Calculated properties

With DFT (r2SCAN), we obtain for a Ga atom (neighbours O at 1.81, 1.84, 1.85 and 1.91 Å; H at 2.04 Å; nearest metal Zn at 3.04 Å; 2.04 Å from the defect) at interstitial H (charge 0; as H on metal; nearest metals Ga at 2.0 Å, Ga at 2.1 Å, Ga at 2.3 Å, Ga at 2.5 Å and Ga at 3.0 Å) in a-Ga-Zn-O (cation ratio Ga:Zn = 5:1) (remark: a learned potential made the glass; this method's Ga and In couplings were 30 to 70% too small in two measured radicals; the isotropic part lacks core polarization; this form is never the stable one in HSE06) an isotropic hyperfine coupling a_iso of gallium-69 of -129 MHz, a ⁶⁹Ga principal HFCC (smallest in magnitude) of -120 MHz, a ⁶⁹Ga HFC tensor principal value of intermediate magnitude of -133 MHz and a principal ⁶⁹Ga HFCC (largest in magnitude) of -135 MHz. With DFT (r2SCAN), we obtain for a Ga atom (neighbours O at 1.78, 1.84, 1.85 and 1.87 Å; nearest metal Zn at 2.70 Å; 2.51 Å from the defect) at interstitial H (charge 0; as H on metal; nearest metals Zn at 1.8 Å, Zn at 2.3 Å, Zn at 2.3 Å, Ga at 2.3 Å and Ga at 2.5 Å) in amorphous phase of In-Ga-Zn-O with 4:1:1 cation stoichiometry (remark: a learned potential made the glass; the structure isn't a minimum in HSE06; this method's Ga and In couplings were 30 to 70% too small in two measured radicals; the isotropic part lacks core polarization; this form is never the stable one in HSE06) an isotropic hyperfine coupling a_iso of gallium-69 of -37.1 MHz, a ⁶⁹Ga principal HFCC (smallest in magnitude) of -36.2 MHz, a ⁶⁹Ga HFC tensor principal value of intermediate magnitude of -36.6 MHz and a principal ⁶⁹Ga HFCC (largest in magnitude) of -38.6 MHz. With DFT (r2SCAN), we obtain for a Ga atom (neighbours O at 1.84, 1.85 and 1.86 Å; nearest metal Ga at 2.94 Å; 1.66 Å from the defect) with the most spin in its sphere at an O vacancy (charge +1; the missing O was bonded to 3 Ga; nearest metals Ga at 1.7 Å, Ga at 1.8 Å, Ga at 2.1 Å, Ga at 3.1 Å and Ga at 3.1 Å) in amorphous Ga2O3 (remark: not checked against measurements; a learned potential made the glass; this method's Ga and In couplings were 30 to 70% too small in two measured radicals; the isotropic part lacks core polarization; this form is never the stable one in HSE06) an isotropic hyperfine coupling a_iso of gallium-69 of 2424 MHz, a ⁶⁹Ga principal HFCC (smallest in magnitude) of 2353 MHz, a ⁶⁹Ga HFC tensor principal value of intermediate magnitude of 2354 MHz and a principal ⁶⁹Ga HFCC (largest in magnitude) of 2564 MHz. Calculations on a Ga atom (neighbours O at 1.82, 1.85 and 1.89 Å; nearest metal Zn at 3.16 Å; 1.84 Å from the defect) with the most spin in its sphere at an O vacancy (charge +1; the missing O was bonded to 2 In, 1 Ga and 1 Zn; nearest metals Ga at 1.8 Å, Zn at 2.3 Å, In at 2.4 Å, In at 3.1 Å and Ga at 3.7 Å) in InGaZnO₄ in a low-density amorphous state at 5.24 g/cm³ with HSE06 on r2SCAN geometries (remark: not checked against measurements; a learned potential made the glass; this method's Ga and In couplings were 30 to 70% too small in two measured radicals; the isotropic part lacks core polarization; this form is never the stable one in HSE06) yield an isotropic hyperfine coupling a_iso of gallium-69 of 2026 MHz, a ⁶⁹Ga principal HFCC (smallest in magnitude) of 1961 MHz, a ⁶⁹Ga HFC tensor principal value of intermediate magnitude of 1961 MHz and a principal ⁶⁹Ga HFCC (largest in magnitude) of 2155 MHz.